Computed values

| compound | space group | functional | electrons per atom (filled shells, Tl 6s) | band centre from the valence band top (filled shells, Tl 6s) [eV] | electrons per atom (filled shells, Tl 6p) | band centre from the valence band top (filled shells, Tl 6p) [eV] | electrons per atom (filled shells, Sn 5s) | band centre from the valence band top (filled shells, Sn 5s) [eV] |
|---|---|---|---|---|---|---|---|---|
| NaSrTlSn | F-43m | DFT (r2SCAN) | 1.8 | -6.45 | 2.0 | -1.49 | 1.7 | -6.55 |